## Al₆PSb₃As₂ (No. 6)
RPBE results
remark: doubtful: it includes the strain energy of another functional's geometry
mixing energy relative to Al₆PAs₅ and Al₆PSb₅ in the Pm structure: 23.92 meV per atom